Q: What does RPBE give for intergranular diffusion of Sb along the Σ5 (310)[001] symmetrical tilt boundary in fcc Rh (remark: the same calculation in r2SCAN missed its lab check; may depend on the cell's width)?
A: The Sb interstitial(cy) migration barrier along [001] is 0.46 eV.